formula & symmetry & case & theory & cell parameter a [Å] & length of lattice vector b [Å] & lattice constant c [Å] & average nearest-neighbor distance at the 5-coordinate dopant site [Å] & relative change in mean atomic volume [%] \\
\hline
orthorhombic TiWO4 & Imm2 & Sc_Ti defect, 1 out of 4 & GGA-PBEsol & 3.984 & 6.480 & 7.848 & 2.064 & 5.622 \\